DFT results

Compound	Space group	Theory	Remark	ΔEf [eV atom⁻¹]
W5Ge2Si8	I4mm	PW91	doubtful: it includes the strain energy of another functional's geometry	-0.18